Computed values

magnesium manganese carbide (MgMn2C) (No. 160) was studied in r2SCAN, where its polycrystalline longitudinal sound velocity equals 6.660 km/s, its v_t (polycrystal) equals 4.066 km/s and its elastic Debye temperature θ_D equals 575.2 K.
iron cobalt aluminum silicide (Fe4Co8Al3Si) (No. 221) was studied in PET-OMat-S (machine-learned potential), where its polycrystalline longitudinal sound velocity equals 6.752 km/s, its v_t (polycrystal) equals 3.639 km/s and its elastic Debye temperature θ_D equals 536.7 K.
CoPt5 intermetallic (No. 12) (pressurized to 16 GPa) was studied in PBEsol, where its polycrystalline longitudinal sound velocity equals 4.913 km/s, its v_t (polycrystal) equals 2.331 km/s and its elastic Debye temperature θ_D equals 326.2 K.
iron nickel sulfide (FeNi2S4) (No. 12) was studied in r2SCAN (remark: doubtful: it relaxed to a cell whose proportions differ from the given one's by over 8%), where its polycrystalline longitudinal sound velocity equals 5.424 km/s, its v_t (polycrystal) equals 3.027 km/s and its elastic Debye temperature θ_D equals 403.0 K.
Within PBEsol, WFe2Ni (P4/mmm) is found to have a polycrystalline longitudinal sound velocity of 5.607 km/s, a v_t (polycrystal) of 3.110 km/s and an elastic Debye temperature θ_D of 457.8 K.
Within EAM (force field), MgTaCo2 intermetallic (No. 225) is found to have a polycrystalline longitudinal sound velocity of 4.539 km/s, a v_t (polycrystal) of 2.012 km/s and an elastic Debye temperature θ_D of 272.7 K.
MgZrCoIn intermetallic (No. 216) (in the MgZrIrIn lattice) was studied in LDA, where its polycrystalline longitudinal sound velocity equals 4.527 km/s, its v_t (polycrystal) equals 2.292 km/s and its elastic Debye temperature θ_D equals 296.1 K.
AgCu7 intermetallic (No. 225) was studied in EAM (force field), where its polycrystalline longitudinal sound velocity equals 3.942 km/s, its v_t (polycrystal) equals 1.519 km/s and its elastic Debye temperature θ_D equals 220.0 K.